Computed values

| compound | system | method | remark | result |
|---|---|---|---|---|
| zincblende SiC | complex formed by a C-on-Si antisite and the Si vacancy (CSi–VSi), 3C polytype, charge -1, spin 3/2, about Cs symmetry, nucleus: C with 3 Si at 1.83 Å, 3.38 Å from the atom with the most spin, mean of 2 alike | r²SCAN on HSE06 geometries | in a test radical the isotropic part was over 25% off the all-electron value | isotropic ¹³C hyperfine coupling a 59.2 MHz; axial ¹³C hyperfine coupling b (A∥ = a + 2b) 16.9 MHz |
| an N vacancy near the interface of HfO2 on GaN(0001) | 1.5 Å into the GaN from interface 1, the Ga face, (0001), of GaN against HfO2, at a site bonded to 4 Ga, Fermi level at the VBM of GaN, against N2 molecules | HSE06 hybrid DFT | one site in one model; not converged with the cell's size; not checked against measurements | formation energy (charge -2) 10.36 eV; formation energy (charge -3) 14.11 eV |